Calculated properties

Compound & System & Theory & Remark & ¹⁷O quadrupole coupling constant (C_Q) [MHz] \\
\hline
am-InGaZnO₄ & O atom (bonded to 1 In, 1 Ga and 2 Zn; 2.53 Å from the defect) at interstitial H (charge +1; as a hydroxyl; nearest metals Ga at 2.4 Å, Zn at 2.5 Å, Zn at 2.7 Å, Zn at 2.8 Å and Ga at 2.9 Å) & HSE06 on r²SCAN geometries & such values missed their lab check; a learned potential made the glass; includes a lasting rearrangement of the glass & -3.13 \\